NiSrP [#187] was studied in DFT (r2SCAN), where its K0 equals 85 GPa. Within DFT (r2SCAN), HgNi2Y6 [#71] is found to have a K0 of 60 GPa. SnCuLu [#186] was studied in DFT (r2SCAN), where its K0 equals 89 GPa. ilmenite-type nickel titanate was studied in DFT (r2SCAN), where its K0 equals 202 GPa. Au8Pd4Ca [#139] was studied in DFT (r2SCAN), where its K0 equals 127 GPa. Mn5SiB2 [#140] was studied in DFT (r2SCAN), where its K0 equals 164 GPa. Within DFT (r2SCAN), Na3BrCl2 [#164] is found to have a K0 of 26 GPa. Within DFT (r2SCAN), SnBaNa [#44] is found to have a K0 of 24 GPa. double perovskite FeCa2SbO6 was studied in r²SCAN+U, where its K0 equals 170 GPa. Within DFT (r2SCAN), Pt7ScBa2As3 [#119] is found to have a K0 of 123 GPa. Within DFT (r2SCAN), RhRuS4 [P21/c] is found to have a K0 of 154 GPa. YHf4N5 [I4/m] was studied in DFT (r2SCAN), where its K0 equals 257 GPa. D019 WIr3 [P63/mmc] was studied in DFT (r2SCAN), where its K0 equals 382 GPa. Within DFT (r2SCAN), pyrochlore lanthanum hafnate is found to have a K0 of 176 GPa. Within r²SCAN+rVV10, Ga15PtSe40 [#1] is found to have a K0 of 19 GPa. Within DFT (r2SCAN), CdRhCe [#63] is found to have a K0 of 78 GPa. Within r²SCAN+rVV10, Sn2Li6Na [#58] is found to have a K0 of 28 GPa. Within DFT (r2SCAN), Sc5Se7 [#12] is found to have a K0 of 74 GPa. Within DFT (PBEsol), Sc2Rh6P [Fm-3m] is found to have a K0 of 208 GPa. Within DFT (r2SCAN), Zn2Pt3Mg3 [#71] is found to have a K0 of 127 GPa. Dy2HfO5 [Cmcm] was studied in DFT (r2SCAN), where its K0 equals 158 GPa. V36MoRh17C18 [P-6m2] was studied in DFT (r2SCAN), where its K0 equals 258 GPa. Within r²SCAN+rVV10, Ga3AsS3 [Cm] is found to have a K0 of 48 GPa. V15MnCa16O48 [#2] was studied in r²SCAN+U, where its K0 equals 190 GPa.